With PET-OMAD-S (machine-learned potential), we obtain for GaAl5AsP5 in Pmm2, #25 a volume of 20.8 Å³/atom.